Computed values

r²SCAN+rVV10//rev-vdW-DF2 gives the reaction SiFCH3* → SiCH3* + F* on Mo(110) (remark: not checked against measurements) a ΔE of reaction with adsorbates at infinite separation of -0.66 eV.
optB88-vdW//rev-vdW-DF2 predicts that the reaction NH3* → NH2* + H* on Ru(0001) precovered with 2.5 acac per nm² (1.59 nm² cell, acac: acetylacetonate) (remark: not checked against measurements) has a ΔE of reaction with adsorbates at infinite separation of 0.19 eV.